compound & space group & system & theory & result \\
\hline
BaYAuTe3 & #63 & hydrogen in an interstitial position (H_i) & r²SCAN+rVV10, against HSE06's band edges & donor ionization energy 0.62 eV; acceptor energy level EA measured from the top of the valence band 0.56 eV; deepest defect transition level, from the nearer of the VBM and CBM 0.56 eV; E_f(H_i⁺, EF = E_VBM) 1.37 eV \\
MgRhSb(112) surface & #62 & - & r²SCAN+rVV10 & vacuum work function 4.3 eV \\
NaBi3O3SICl & P21/m & - & r²SCAN+rVV10 & heat of formation -1.3 eV atom⁻¹ \\
MgTiGe3O9 & #2 & - & DFT (r2SCAN) & high-frequency dielectric constant ε∞ (r2SCAN) 4.21 \\
NaHf2Al7Si & #129 & - & DFT (r2SCAN) & ⟨γ⟩_Wulff 0.59 J/m²; Wulff area fraction of the main facet family 71 %; Wulff shape flatness 4.73; elongation of the Wulff shape 1; equilibrium morphology sphericity 0.63; energy of formation of a 5 nm nanocrystal -0.230 eV atom⁻¹ \\
BiAsS3 & #62 & - & r²SCAN+rVV10 & elongation of the Wulff shape 1.02; Wulff shape flatness 1.09; Wulff area fraction of the main facet family 19 %; ⟨γ⟩_Wulff 0.43 J/m²; energy of formation of a 5 nm nanocrystal -0.185 eV atom⁻¹; equilibrium morphology sphericity 0.95 \\
Be27TeS26 & #216 & - & G0W0 with spin-orbit coupling & calculated VBM–CBM gap 4.3 eV \\
Mg15PdHf16N32 & #119 & - & DFT (r2SCAN) & theoretical density 8.73 g/cc; formation energy ΔEcp relative to the most competing phases 25 meV/atom; cohesive energy of the solid 6.07 eV atom⁻¹ \\
Pt2NiAl(312) surface & #139 & - & r²SCAN+rVV10 & vacuum work function 4.8 eV \\
Rb2NiTeO6 & #164 & - & r²SCAN+U & average volume per atom 16 Å³ per atom \\
Rb5AuSe2 & #140 & - & r²SCAN+rVV10 & theoretical density 4.61 g/cc; formation energy ΔEcp relative to the most competing phases 14 meV/atom; cohesive energy of the solid 2.66 eV atom⁻¹ \\
ordered NiGe0.75Si0.25 & #11 & - & r²SCAN+rVV10 & average volume per atom 13 Å³ per atom \\